Within TASK on r2SCAN geometries, Bi-substituted SiGe (F-43m, 3.12% Bi occupancy on the Si site, 7.3×10²⁰ cm⁻³) (chemically ordered alloy, periodic neutral impurities, r2SCAN lattice of the undoped host, spin-orbit coupling neglected) (remark: the same calculation in HSE06 missed its lab check; the band is ill-defined at some k-points; the Fermi level is uncertain) is found to have a Fermi level relative to the valence band maximum of 1.241 eV.
Within HSE06 on r2SCAN geometries, Bi-substituted SiGe (F-43m, 3.12% Bi occupancy on the Ge site, 7.3×10²⁰ cm⁻³) (chemically ordered alloy, periodic neutral impurities, r2SCAN lattice of the undoped host, spin-orbit coupling neglected) (remark: this method missed its lab check) is found to have a Fermi level relative to the valence band maximum of 1.240 eV, a m*_opt (electrons) of 0.346 m₀ and an unscreened plasma frequency of 1.71 eV.
Within LAK on r2SCAN geometries, fluorine-doped P6₃mc ZnO with 1.39% substitution on the oxygen sublattice (5.9×10²⁰ dopant atoms/cm³) (periodic charge-neutral doping, pristine r2SCAN lattice constants, SOC not included) (remark: the same calculation in HSE06 missed its lab check) is found to have a Fermi level relative to the valence band maximum of 2.264 eV, an upward shift of the absorption onset energy of 0.889 eV, a m*_opt (electrons) of 0.401 m₀ and an unscreened plasma frequency of 1.42 eV.
antimony-doped SnO₂ (space group P42/mnm) with 6.25% of the tin substituted (1.7×10²¹ dopant atoms/cm³) (periodic charge-neutral doping, pristine r2SCAN lattice constants, SOC not included) was studied in HSE06 on r2SCAN geometries (remark: this method missed its lab check), where its Fermi level relative to the valence band maximum equals 4.120 eV, its upward shift of the absorption onset energy equals 1.529 eV, its m*_opt (electrons) equals 0.416 m₀ and its unscreened plasma frequency equals 2.39 eV.